{"compound": "dried amorphous SiO2 surface with strained, exposed Si and a free OH density of 1.4 nm⁻²", "system": "C atom (bonded to H, C and N; one of 2 alike) of intact adsorbed imidazole, coverage 0.69 per nm²", "method": "HSE06 ΔSCF on r²SCAN+rVV10 geometries", "remark": "its lab check passed, but had no case like this; one small patch, and a learned potential made the glass; the surface is metastable, as it has a lower form", "C 1s core-electron binding energy (CEBE) from the adsorbate-free substrate's vacuum level on a scale anchored to one measured line [eV]": 292.73}
{"compound": "non-crystalline HfO2 carrying 6.7 OH per nm² of surface", "system": "C atom (in C5H9O2; bonded to 2 O and C) of reacted tBuCOOH (split into C5H9O2 (on Hf) and H (on O)), coverage 0.84 per nm²", "method": "HSE06 ΔSCF on r²SCAN+rVV10 geometries", "remark": "its lab check passed, but had no case like this; one small patch, and a learned potential made the glass; other products may be lower; less sure, as electrons probably drifted into a level that the hole pulls down", "C 1s core-electron binding energy (CEBE) from the adsorbate-free substrate's vacuum level on a scale anchored to one measured line [eV]": 293.09}